Simulation summary

ZnSr$_2$As$_2$ (space group Ibam); r²SCAN; magnetization M: 0.0 μB per atom
Nb3N5 (space group Cmcm); r²SCAN; cell volume per atom: 13 Å3/atom